DFT results

YRh(BO3)2 (R-3) (temperature: 300, mass of: Rh, mass: 27.0) was studied in Boltzmann equation in r2SCAN, with Rh's mass set to 27, where its Tr(κ_ph)/3 at T = 300 K from the phonon Boltzmann equation at the r2SCAN level, with one atomic species assigned a different mass equals 12.89 W/mK, its largest principal value of the r2SCAN BTE lattice thermal conductivity tensor at 300 K with the mass of one element artificially altered equals 13.94 W/mK, its lattice thermal conductivity along the least conductive direction at 300 K (BTE, r2SCAN, one element's atomic mass modified) equals 10.80 W/mK, its κ_lat anisotropy ratio (max/min) at 300 K from the r2SCAN phonon BTE with mass substitution on a single element equals 1.29, its isotopically pure average lattice thermal conductivity at 300 K (r2SCAN, BTE, one element's mass changed) equals 12.97 W/mK and its r²SCAN BTE mode-averaged phonon linewidth normalized by frequency at 300 K with mass substitution on one element equals 1.14 %.
TaCu2AgTe4 (P-42m) (temperature: 300, mass of: Ag, mass: 197.0) was studied in Boltzmann equation in r2SCAN, with Ag's mass set to 197, where its Tr(κ_ph)/3 at T = 300 K from the phonon Boltzmann equation at the r2SCAN level, with one atomic species assigned a different mass equals 2.81 W/mK, its largest principal value of the r2SCAN BTE lattice thermal conductivity tensor at 300 K with the mass of one element artificially altered equals 3.08 W/mK, its lattice thermal conductivity along the least conductive direction at 300 K (BTE, r2SCAN, one element's atomic mass modified) equals 2.26 W/mK, its κ_lat anisotropy ratio (max/min) at 300 K from the r2SCAN phonon BTE with mass substitution on a single element equals 1.36, its isotopically pure average lattice thermal conductivity at 300 K (r2SCAN, BTE, one element's mass changed) equals 2.83 W/mK and its r²SCAN BTE mode-averaged phonon linewidth normalized by frequency at 300 K with mass substitution on one element equals 1.64 %.
Within Boltzmann equation in r2SCAN+rVV10, with V's mass set to 24.3, VMgS2 (R-3m) (temperature: 300, grain: 20, mass of: V, mass: 24.3) (remark: without scattering by spins) is found to have a Tr(κ_ph)/3 at T = 300 K from the phonon Boltzmann equation at the r2SCAN level, with one atomic species assigned a different mass of 19.13 W/mK, a largest principal value of the r2SCAN BTE lattice thermal conductivity tensor at 300 K with the mass of one element artificially altered of 19.61 W/mK, a lattice thermal conductivity along the least conductive direction at 300 K (BTE, r2SCAN, one element's atomic mass modified) of 18.19 W/mK, a κ_lat anisotropy ratio (max/min) at 300 K from the r2SCAN phonon BTE with mass substitution on a single element of 1.08, an isotopically pure average lattice thermal conductivity at 300 K (r2SCAN, BTE, one element's mass changed) of 20.00 W/mK and a κ_ph,a (300 K, r2SCAN BTE, modified mass for one atomic species) of 19.61 W/mK.
Ga2ZnGeN4 (I-42m) (temperature: 300, mass of: N, mass: 2.0) was studied in Boltzmann equation in r2SCAN, with N's mass set to 2, where its Tr(κ_ph)/3 at T = 300 K from the phonon Boltzmann equation at the r2SCAN level, with one atomic species assigned a different mass equals 121.24 W/mK, its largest principal value of the r2SCAN BTE lattice thermal conductivity tensor at 300 K with the mass of one element artificially altered equals 129.07 W/mK, its lattice thermal conductivity along the least conductive direction at 300 K (BTE, r2SCAN, one element's atomic mass modified) equals 117.33 W/mK, its κ_lat anisotropy ratio (max/min) at 300 K from the r2SCAN phonon BTE with mass substitution on a single element equals 1.10, its isotopically pure average lattice thermal conductivity at 300 K (r2SCAN, BTE, one element's mass changed) equals 157.39 W/mK and its r²SCAN BTE mode-averaged phonon linewidth normalized by frequency at 300 K with mass substitution on one element equals 0.20 %.